{"compound": "tetragonal Li2InAlSe4", "space_group": "I-42m", "system": "Ge replacing In (Ge_In), 1/4 substitution", "method": "HSE06", "theoretical largest eigenvalue gap in the neighborhood of the Fermi level [eV]": 0.898, "theoretical electronic gap between occupied and empty levels [eV]": 0.000}
{"compound": "cubic TiCo", "space_group": "Pm-3m", "system": "Ge replacing Co (Ge_Co), 1/16 substitution", "method": "PBEsol", "remark": "doubtful", "lattice parameter a [Å]": 2.952, "mean dopant-site bond length (CN = 8) [Å]": 2.628, "ΔV/V (per-atom volumes) [%]": 1.204}
{"compound": "tetragonal NaLiSeO4", "space_group": "I-4", "system": "(100) slab, 7.9 Å thick film", "method": "HSE06", "⟨d_NN⟩ [Å]": 1.764, "geometric slab thickness excluding atomic radii [Å]": 7.321, "minimum distance between any two atoms [Å]": 1.621}
{"compound": "tetragonal Zn2SnSiN4", "space_group": "I-4", "system": "neutral Sn vacancy (V_Sn), 40-atom cell, chemical potentials of the pure elements", "method": "BLYP+D3", "remark": "doubtful: it includes the strain energy of another functional's geometry", "E_form [eV]": 7.18}
{"compound": "triclinic MgMo3S4", "space_group": "P-1", "system": "Sc replacing Mg (Sc_Mg), 1/4 substitution", "method": "r²SCAN", "lattice parameter a [Å]": 6.571, "unit-cell edge length b [Å]": 6.615, "cell parameter along the c axis [Å]": 6.710, "mean dopant-site bond length (CN = 5) [Å]": 2.603, "ΔV/V (per-atom volumes) [%]": 0.072}
{"compound": "tetragonal V5Cr3", "space_group": "P4/mmm", "system": "(110) slab, 8.2 Å thick film", "method": "PBEsol", "density of states within about 0.2 eV of the Fermi energy [states/eV per atom]": 1.111}
{"compound": "monoclinic BaLa8Ir4", "space_group": "C2/m", "method": "HSE06", "theoretical bandgap [eV]": 0.00}
{"compound": "orthorhombic MnPd2Pt2Zn3", "space_group": "Pmmm", "method": "r²SCAN", "mean Pt–neighbor distance (12 nearest neighbors) [Å]": 2.737}
{"compound": "monoclinic SrPO3F (strontium monofluorophosphate)", "space_group": "P2_1/c", "system": "(001) slab, 10.3 Å thick film", "method": "r2SCAN+D3(BJ)-ATM", "CBM depth below vacuum [eV]": 1.39}
{"compound": "AlB2-type yttrium diboride", "space_group": "P6/mmm", "system": "Bi replacing Y (Bi_Y), 1/8 substitution", "method": "HISS", "density of states within about 0.4 eV of the Fermi energy [states/eV per atom]": 0.235}
{"compound": "YPdZn4", "space_group": "F-43m", "system": "Fe substituting for Pd, 1 in 4", "method": "PBEsol", "density of states within about 0.4 eV of the Fermi energy [states/eV per atom]": 0.451, "DOS spin polarization near E_F [%]": 11.32, "total spin moment per cell [μB]": 0.871, "largest local magnetic moment (spin contribution) [μB]": 1.444}
{"compound": "orthorhombic HfW2MoSi8", "space_group": "Fmmm", "system": "Al replacing Si (Al_Si) (next to 1 Mo, 5 Si and 4 W), 1/16 substitution", "method": "r2SCAN+SOC", "density of states within about 0.4 eV of the Fermi energy [states/eV per atom]": 0.291}
{"compound": "gamma-Nb4N3", "space_group": "I4/mmm", "system": "Na substituting for Nb (5-fold site), 1 in 20", "method": "HSE06", "remark": "doubtful: it includes the strain energy of another functional's geometry", "substitution energy [eV]": 1.77}
{"compound": "ilmenite-type MgGeO3", "space_group": "R-3", "system": "Ru substituting for Ge, 25% Ru", "method": "OFR2", "theoretical electronic gap between occupied and empty levels [eV]": 0.092}
{"compound": "monoclinic Sn2GeSi3N8", "space_group": "Cc", "method": "PBEsol", "V/N [Å^3/atom]": 12.7}
{"compound": "rhombohedral CoNiCu2", "space_group": "R3m", "system": "(11-20) slab, 5.0 Å thick film", "method": "PBEsol", "⟨d_NN⟩ [Å]": 2.375, "geometric slab thickness excluding atomic radii [Å]": 3.644, "minimum distance between any two atoms [Å]": 2.322}